Relaxed structures from a DFT study of Mg on Al's site at the As core of the 90° Shockley partial in AlAs (F-43m)

They can include metastable forms and reference structures, such as a clean host or a free molecule. Learned potentials proposed many of the starting structures, and made any amorphous part.

The defect in the dipole's cell (Al287As288Mg, charge -2, net moment 1 μB), relaxed in r2SCAN:
576
Lattice="19.6482 -19.728 0.0167 22.0094 19.728 -0.0284 0 0 16.0645" pbc="T T T"
As 10.989 -10.258 0.013
As 17.979 -10.267 0.006
As 24.899 -10.251 0.004
Al 20.302 -9.449 0.007
As 20.335 -6.989 0.01
As 27.23 -7.003 0.011
Al 22.654 -6.161 0.009
Al 29.539 -6.2 0.026
Al 8.609 -6.123 0.013
As 29.601 -3.754 0.03
As 8.515 -3.666 0.015
As 15.845 -3.69 -0.002
As 22.771 -3.703 0.012
Al 3.813 -2.862 0.004
Al 18.207 -2.871 0.007
Al 25.092 -2.864 0.006
As 18.57 -0.429 0.001
Al 1.103 0.417 0.007
Al 7.93 0.405 0.037
Al 20.891 0.419 -0.006
As 28.244 2.826 0.008
As 35.484 2.848 0
As 21.202 2.871 0.005
Al 23.54 3.701 0.007
Al 16.692 3.754 0.005
As 30.65 6.119 0.014
As 16.758 6.195 0.011
As 23.643 6.166 0.005
Al 19.056 6.999 0.005
Al 25.977 6.979 0.01
Al 32.986 6.976 -0.008
As 12.155 9.425 -0.007
As 26.003 9.448 0
As 19.07 9.451 0.006
Al 14.455 10.227 0.031
Al 21.37 10.281 -0.004
Al 28.33 10.279 0.005
As 21.325 12.741 -0.013
As 28.299 12.746 -0.011
Al 16.714 13.488 -0.007
Al 23.631 13.566 -0.016
As 3.441 -0.415 0.068
Al 30.656 3.621 0.093
As 14.424 12.671 0.074
Al 31.915 -2.979 0.192
Al 13.972 0.615 0.255
As 32.441 -0.59 0.641
Al 11.648 0.608 1.363
As 34.744 -0.614 1.701
As 12.255 -3.574 1.859
As 10.969 2.934 1.924
As 16.98 -16.841 2.003
Al 19.289 -16.015 2.012
As 19.175 -13.557 2.012
As 26.067 -13.524 1.992
Al 14.493 -12.734 2.012
Al 21.485 -12.738 2.013
As 14.485 -10.256 2.01
As 21.448 -10.281 2.013
As 28.339 -10.276 2.002
Al 23.755 -9.453 2.015
Al 30.654 -9.515 2.015
Al 9.828 -9.397 2.028
Al 16.819 -9.437 2.016
As 30.639 -7.087 2.022
As 16.855 -6.971 2.023
As 23.777 -7.002 2.016
As 9.84 -6.902 2.019
Al 19.192 -6.158 2.02
Al 26.087 -6.196 2.014
Al 12.19 -6.058 1.951
As 5.031 -3.669 2.021
As 19.318 -3.698 2.029
As 26.162 -3.75 2.012
Al 35.122 -3.031 2
Al 21.658 -2.863 2.02
Al 28.461 -2.939 2.016
Al 14.699 -2.816 1.99
As 28.763 -0.538 1.957
As 21.967 -0.412 2.022
Al 17.541 0.406 2.041
Al 24.31 0.424 1.987
Al 39.334 0.433 1.967
As 4.228 2.871 1.996
As 17.771 2.866 2.014
As 24.696 2.874 2.015
Al 34.201 3.649 2
Al 20.077 3.699 2.018
Al 27.08 3.666 2.015
Al 6.491 3.757 1.962
Al 13.236 3.795 1.975
As 27.147 6.145 2.017
As 34.178 6.137 1.991
As 13.297 6.23 2.009
As 20.184 6.16 2.014
Al 8.717 7.014 1.96
Al 15.607 6.985 2.017
Al 22.496 6.993 2.013
Al 29.495 6.956 2.036
As 15.615 9.427 2.029
As 29.516 9.449 2.014
As 22.526 9.458 2.007
Al 17.91 10.252 2.014
Al 24.844 10.286 2.006
As 17.869 12.704 2.009
As 24.812 12.753 1.996
Al 20.156 13.547 1.996
Al 27.132 13.595 1.999
As 20.041 16.005 1.979
Al 22.326 16.849 1.977
As 22.002 19.304 1.982
Al 32.922 -6.272 2.119
Al 7.356 -2.789 2.057
As 15.265 -0.422 2.068
Al 4.646 0.425 2.051
As 31.846 2.885 2.108
As 7.025 -0.341 2.178
As 32.858 -3.838 2.258
Mg 31.057 0.46 2.527
As 11.791 -0.387 3.678
Al 35.712 0.414 3.824
Al 11.199 -2.758 3.929
As 38.11 -0.419 3.903
Al 27.697 0.366 3.906
As 20.445 -16.851 4.018
Al 22.745 -16.024 4.024
As 15.681 -13.562 4.015
As 22.631 -13.568 4.021
Al 18.005 -12.74 4.019
Al 24.929 -12.742 4.017
As 10.992 -10.263 4.031
As 17.98 -10.276 4.02
As 24.884 -10.294 4.021
Al 20.302 -9.455 4.022
Al 27.188 -9.495 4.015
Al 13.316 -9.395 4.012
As 27.179 -7.062 4.025
As 20.339 -6.996 4.024
As 13.335 -6.905 3.994
Al 29.495 -6.334 4.032
Al 22.656 -6.163 4.024
Al 15.695 -6.12 4.03
Al 8.683 -6.005 4.031
As 29.458 -3.926 4.018
As 36.28 -3.771 4.022
As 15.795 -3.654 4.043
As 22.775 -3.707 4.025
As 8.712 -3.488 4.036
Al 3.794 -2.872 4.019
Al 18.178 -2.854 4.036
Al 25.096 -2.88 4.018
As 3.45 -0.42 4.014
As 25.369 -0.425 4.013
Al 1.13 0.423 3.995
Al 14.088 0.391 4.043
As 28.246 2.812 4.032
As 14.325 2.864 3.969
As 21.211 2.874 4.027
As 35.454 2.867 3.981
As 7.565 3.015 3.997
Al 16.626 3.682 4.013
Al 23.546 3.707 4.019
Al 37.789 3.699 3.975
Al 9.866 3.786 3.953
As 16.726 6.141 4.022
As 9.859 6.231 3.964
As 23.654 6.174 4.019
Al 12.158 7.017 4.012
Al 19.03 6.968 4.019
Al 25.988 6.996 4.018
Al 32.993 6.971 4.007
As 19.057 9.425 4.017
As 12.15 9.451 4.021
As 26.026 9.473 4.012
Al 14.465 10.209 4.04
Al 21.359 10.265 4.014
Al 28.356 10.321 4.014
As 21.318 12.726 4.003
As 28.36 12.81 4.002
Al 16.717 13.503 4.021
Al 23.622 13.556 4.001
As 23.501 16.015 3.986
Al 18.873 16.856 3.97
As 18.554 -0.411 4.099
Al 20.891 0.421 4.058
Al 30.668 3.637 4.096
As 30.65 6.128 4.077
As 14.447 12.641 4.072
Al 31.662 -3.032 4.293
Al 8.047 0.616 4.271
As 31.113 -0.669 4.92
Al 10.367 0.605 5.385
As 28.815 -0.635 5.846
As 34.806 -0.481 5.878
Al 39.295 0.419 5.918
As 10.981 2.938 5.94
As 16.96 -16.852 6.013
Al 19.278 -16.026 6.024
As 19.167 -13.565 6.03
As 26.064 -13.524 6.04
Al 14.511 -12.724 6.023
Al 21.48 -12.745 6.031
As 14.491 -10.25 6.015
As 21.443 -10.286 6.032
As 28.339 -10.278 6.025
Al 23.75 -9.459 6.027
Al 30.649 -9.503 6.049
Al 9.829 -9.398 6.038
Al 16.825 -9.439 6.027
As 16.866 -6.977 6.024
As 23.769 -7.008 6.035
As 9.839 -6.905 6.037
Al 19.202 -6.16 6.032
Al 26.081 -6.217 6.036
Al 12.187 -6.058 6.022
As 26.137 -3.772 6.041
As 5.008 -3.701 6.019
As 19.334 -3.704 6.032
As 12.245 -3.571 6.025
Al 28.448 -3.052 6.029
Al 21.675 -2.866 6.038
Al 35.119 -2.945 6.011
Al 7.321 -2.807 6.027
As 22.022 -0.419 6.05
Al 24.345 0.433 6.036
As 4.219 2.876 6.022
As 17.745 2.864 6.029
As 24.692 2.884 6.031
Al 13.269 3.727 5.986
Al 20.064 3.692 6.029
Al 27.062 3.682 6.014
Al 34.274 3.688 6.03
Al 6.491 3.756 6.031
As 13.292 6.179 6.007
As 20.175 6.155 6.029
As 27.14 6.157 6.03
As 34.198 6.161 6.013
Al 8.718 7.008 5.984
Al 15.597 6.966 6.03
Al 22.49 6.986 6.025
As 15.612 9.41 6.044
As 22.521 9.45 6.021
As 29.509 9.473 6.032
Al 17.909 10.236 6.024
Al 24.84 10.273 6.019
As 17.878 12.686 6.016
As 24.802 12.737 6.008
Al 20.157 13.553 6.006
Al 27.12 13.571 6.005
As 20.04 16.016 5.981
Al 22.326 16.857 5.989
As 22.005 19.316 5.965
As 30.641 -7.07 6.059
Al 32.949 -6.319 6.101
Al 14.658 -2.793 6.069
As 6.752 -0.408 6.102
Al 4.48 0.415 6.06
Al 17.365 0.418 6.09
As 31.951 2.829 6.146
Al 29.477 6.991 6.056
As 32.918 -3.892 6.171
As 14.98 -0.347 6.194
Al 32.582 0.43 6.468
As 10.221 -0.404 7.683
Al 10.834 -2.784 7.938
Al 35.95 0.382 7.858
As 20.435 -16.853 8.034
Al 22.733 -16.022 8.042
As 15.68 -13.559 8.035
As 22.635 -13.56 8.04
Al 18.005 -12.735 8.039
Al 24.925 -12.697 8.034
As 10.989 -10.265 8.049
As 17.978 -10.27 8.04
As 24.9 -10.249 8.037
Al 13.323 -9.428 8.029
Al 20.302 -9.449 8.041
Al 27.212 -9.449 8.033
As 13.365 -6.953 8.008
As 20.34 -6.987 8.045
As 27.233 -6.998 8.045
Al 22.662 -6.158 8.046
Al 8.608 -6.123 8.047
Al 15.715 -6.147 8.035
As 36.283 -3.8 7.999
As 8.515 -3.666 8.049
As 15.847 -3.691 8.033
Al 3.813 -2.862 8.036
Al 18.209 -2.869 8.044
As 18.575 -0.427 8.039
As 25.54 -0.419 7.99
As 38.265 -0.435 7.957
Al 1.103 0.417 8.035
Al 20.898 0.421 8.038
Al 27.931 0.397 7.977
As 28.248 2.848 8.016
As 35.476 2.825 8.023
As 7.629 2.879 8.011
As 21.204 2.874 8.039
As 14.405 3.014 8.021
Al 23.541 3.706 8.039
Al 37.794 3.702 8.006
Al 9.884 3.768 7.954
Al 16.69 3.757 8.039
As 9.855 6.21 7.988
As 16.757 6.197 8.042
As 23.641 6.169 8.038
Al 12.162 6.984 8.017
Al 19.054 7.001 8.038
Al 25.976 6.976 8.04
Al 32.989 6.968 8.025
As 12.154 9.421 8.03
As 26.003 9.446 8.032
As 19.069 9.453 8.037
Al 21.369 10.282 8.028
Al 28.328 10.28 8.042
As 21.324 12.742 8.018
As 28.297 12.748 8.024
Al 16.721 13.481 8.019
Al 23.631 13.567 8.016
As 23.513 16.026 8
Al 18.885 16.828 7.993
Al 29.547 -6.209 8.064
As 22.789 -3.697 8.05
As 29.61 -3.748 8.065
Al 25.118 -2.866 8.051
As 3.44 -0.415 8.098
Al 7.931 0.404 8.07
Al 30.644 3.63 8.104
As 30.651 6.119 8.057
Al 14.463 10.199 8.056
As 14.441 12.635 8.091
Al 31.937 -3.027 8.224
Al 13.969 0.617 8.289
As 32.519 -0.624 8.716
Al 11.646 0.609 9.396
As 34.794 -0.627 9.768
As 12.254 -3.575 9.892
As 16.979 -16.844 10.033
Al 19.289 -16.015 10.043
As 19.176 -13.556 10.045
As 26.067 -13.523 10.025
Al 14.477 -12.763 10.045
Al 21.487 -12.733 10.046
As 14.476 -10.278 10.043
As 21.456 -10.274 10.046
As 28.338 -10.274 10.037
Al 16.812 -9.448 10.049
Al 23.764 -9.441 10.049
Al 12.189 -6.06 9.984
Al 35.158 -3.058 10.03
Al 14.697 -2.816 10.022
As 28.873 -0.456 10.033
As 22.021 -0.41 10.042
Al 24.385 0.419 10.012
Al 39.326 0.43 9.983
As 4.229 2.872 10.028
As 10.968 2.934 9.957
As 17.771 2.869 10.047
As 24.704 2.873 10.04
Al 34.191 3.58 10.034
Al 6.491 3.758 9.995
Al 13.235 3.795 10.008
As 27.147 6.141 10.046
As 34.152 6.084 10.024
As 13.298 6.229 10.043
As 20.182 6.164 10.047
Al 8.716 7.016 9.994
Al 22.494 6.995 10.046
As 29.515 9.446 10.048
As 22.523 9.46 10.039
Al 17.909 10.252 10.046
Al 24.842 10.285 10.039
As 17.868 12.705 10.041
As 24.81 12.752 10.028
Al 20.156 13.547 10.028
Al 27.129 13.596 10.032
As 20.04 16.005 10.007
Al 22.324 16.849 10.006
As 21.997 19.304 10.005
Al 30.651 -9.514 10.051
Al 9.828 -9.402 10.062
As 30.639 -7.083 10.065
As 16.855 -6.978 10.056
As 23.797 -6.985 10.051
As 9.839 -6.906 10.052
Al 32.943 -6.333 10.133
Al 19.194 -6.159 10.054
Al 26.11 -6.168 10.052
As 5.029 -3.667 10.053
As 19.329 -3.697 10.062
As 26.216 -3.71 10.055
Al 21.673 -2.859 10.056
Al 28.536 -2.911 10.08
Al 7.354 -2.789 10.089
As 15.263 -0.422 10.1
Al 4.645 0.425 10.083
Al 17.537 0.409 10.073
Al 20.078 3.703 10.05
Al 27.081 3.662 10.057
Al 15.608 6.983 10.052
Al 29.493 6.954 10.077
As 15.616 9.423 10.066
As 32.916 -3.915 10.24
As 7.024 -0.34 10.21
As 31.771 2.794 10.151
Al 31.161 0.397 10.448
As 11.79 -0.387 11.71
As 38.138 -0.422 11.933
Al 35.753 0.408 11.896
As 20.446 -16.85 12.048
As 15.678 -13.567 12.048
Al 24.933 -12.734 12.049
Al 27.195 -9.476 12.049
Al 13.314 -9.403 12.043
As 13.334 -6.911 12.024
Al 11.198 -2.758 11.961
As 3.446 -0.419 12.044
As 25.437 -0.418 12.041
Al 1.125 0.423 12.022
As 14.326 2.864 12.002
As 35.452 2.854 12.021
As 7.565 3.015 12.03
Al 16.626 3.685 12.046
Al 37.787 3.695 12.007
Al 9.866 3.787 11.986
As 9.859 6.231 11.996
As 23.654 6.171 12.049
Al 12.158 7.017 12.045
Al 32.989 6.954 12.043
As 26.025 9.469 12.043
Al 21.357 10.267 12.048
Al 28.354 10.321 12.046
As 21.315 12.728 12.037
As 28.358 12.81 12.033
Al 23.62 13.556 12.033
As 23.497 16.015 12.019
Al 18.879 16.85 12.006
Al 22.746 -16.021 12.056
As 22.634 -13.564 12.053
Al 18.004 -12.741 12.051
As 10.991 -10.277 12.061
As 17.982 -10.277 12.052
As 24.892 -10.283 12.053
Al 20.304 -9.453 12.054
As 20.347 -6.992 12.055
As 27.195 -7.038 12.061
Al 29.505 -6.283 12.072
Al 22.666 -6.156 12.057
Al 15.694 -6.123 12.06
Al 8.682 -6.005 12.062
As 29.519 -3.866 12.084
As 36.287 -3.777 12.069
As 15.795 -3.656 12.072
As 22.797 -3.699 12.057
As 8.711 -3.489 12.068
Al 3.791 -2.872 12.052
Al 18.179 -2.853 12.062
Al 25.124 -2.867 12.067
As 18.564 -0.411 12.119
Al 14.086 0.392 12.074
Al 20.905 0.42 12.07
Al 27.789 0.368 12.082
As 28.227 2.826 12.084
As 21.215 2.874 12.054
Al 23.553 3.703 12.053
As 16.725 6.144 12.059
As 30.652 6.1 12.103
Al 19.029 6.97 12.053
Al 25.988 6.99 12.053
As 19.055 9.428 12.051
As 12.151 9.451 12.054
Al 14.467 10.206 12.08
As 14.45 12.635 12.116
Al 16.72 13.499 12.057
Al 31.775 -3.027 12.23
Al 30.635 3.603 12.175
Al 8.046 0.616 12.304
As 31.458 -0.647 12.605
Al 10.366 0.606 13.417
As 16.961 -16.851 14.045
As 14.49 -10.253 14.047
As 28.922 -0.532 14.018
As 34.904 -0.472 13.958
Al 39.305 0.419 13.959
As 10.981 2.938 13.972
Al 13.269 3.727 14.018
As 13.293 6.179 14.039
As 34.196 6.153 14.049
Al 8.719 7.012 14.016
As 24.801 12.737 14.04
Al 20.155 13.554 14.043
Al 27.119 13.572 14.037
As 20.037 16.016 14.023
Al 22.324 16.857 14.025
As 22.012 19.317 13.999
Al 19.278 -16.025 14.055
As 19.17 -13.564 14.06
As 26.065 -13.522 14.071
Al 14.508 -12.727 14.057
Al 21.482 -12.741 14.062
As 21.448 -10.282 14.063
As 28.341 -10.274 14.055
Al 30.65 -9.492 14.078
Al 9.828 -9.4 14.067
Al 16.824 -9.441 14.058
Al 23.755 -9.449 14.059
As 30.642 -7.06 14.089
As 16.865 -6.978 14.054
As 23.781 -6.997 14.067
As 9.838 -6.906 14.066
Al 32.945 -6.288 14.134
Al 19.201 -6.161 14.061
Al 26.092 -6.187 14.071
Al 12.186 -6.059 14.052
As 5.007 -3.7 14.051
As 19.332 -3.705 14.058
As 26.182 -3.743 14.08
As 12.244 -3.571 14.055
Al 21.672 -2.867 14.061
Al 28.484 -2.917 14.079
Al 35.126 -2.936 14.061
Al 7.319 -2.807 14.059
Al 14.658 -2.793 14.098
As 6.749 -0.408 14.134
As 22.015 -0.421 14.064
Al 4.476 0.415 14.091
Al 17.369 0.416 14.113
Al 24.34 0.426 14.051
As 4.218 2.877 14.054
As 17.747 2.862 14.059
As 24.692 2.879 14.065
Al 20.067 3.689 14.058
Al 27.062 3.682 14.082
Al 34.26 3.676 14.07
Al 6.49 3.758 14.063
As 20.177 6.153 14.06
As 27.139 6.158 14.066
Al 15.596 6.972 14.068
Al 22.493 6.983 14.057
Al 29.479 6.985 14.085
As 15.61 9.418 14.089
As 22.521 9.448 14.053
As 29.51 9.469 14.058
Al 17.908 10.238 14.06
Al 24.84 10.272 14.051
As 17.875 12.687 14.056
As 32.912 -3.863 14.203
As 14.983 -0.348 14.222
As 31.945 2.795 14.18
Al 32.641 0.39 14.421
As 10.221 -0.403 15.715
Al 35.99 0.409 15.93
As 13.364 -6.949 16.038
Al 10.834 -2.783 15.969
As 25.43 -0.417 16.05
As 38.293 -0.43 16.008
Al 27.81 0.363 16.006
As 7.63 2.88 16.043
Al 37.796 3.712 16.038
Al 9.885 3.77 15.986
As 9.856 6.212 16.018
Al 12.163 6.987 16.047
As 23.514 16.026 16.034
Al 18.878 16.832 16.037
As 20.434 -16.853 16.067
Al 22.732 -16.023 16.073
As 22.634 -13.561 16.071
As 15.687 -13.549 16.068
Al 18.009 -12.731 16.07
Al 24.924 -12.698 16.065
Al 13.323 -9.423 16.059
Al 27.21 -9.45 16.063
Al 15.715 -6.146 16.065
As 36.275 -3.796 16.052
As 14.406 3.013 16.053
